Simulation summary

* HfPdRuGa [#216]: GGA-PBEsol DOS within ~0.2 eV of EF 0.650 states/eV per atom, mean magnitude of the group velocity on the Fermi surface 4.128 10⁵ m/s, elastic modulus C11 173.7 GPa, elastic modulus C12 206.7 GPa, elastic modulus C44 77.50 GPa